PBEsol run on W2B3 (space group #44) finished: lowest zone-centre optic mode frequency (negative when imaginary) = 146.4 cm-1, electron-phonon coupling constant λ = 0.421, electron MFP at 300 K = 9.102 nm
r²SCAN50 run on Zn2Si2AsP3 (space group #5) (remark: doubtful: it includes the strain energy of another functional's geometry) finished: ZnSiP2–ZnSiAs2 mixing energy (I-42d endmembers as reference) = 3.882 meV per atom
LDA run on TiHfSb (space group #107), at the lattice parameters of TiNbSb finished: near-Fermi-level density of states (DOS, window half-width ≈ 0.2 eV) = 0.940 states/eV per atom, average band velocity magnitude at EF = 2.632 10⁵ m/s
r²SCAN run on SrRhSi (space group #129) finished: lowest zone-centre optic mode frequency (negative when imaginary) = 91.17 cm-1
N12 run on MgSiF6 (magnesium hexafluorosilicate) (space group #225) finished: computed band-gap energy = 8.39 eV
r²SCAN run on MgScCu (space group #189), at the lattice parameters of MgScRh finished: average nearest-neighbor distance = 2.707 Å, mean Cu-site bond distance (CN = 9) = 2.768 Å
MACE-MPA-0 (machine-learned potential) run on Ag3As11 (space group #8) finished: atomic volume = 25.7 A^3/atom
HSEsol run on Sc9Hf2Zr (space group #71) finished: atomic volume = 23.5 A^3/atom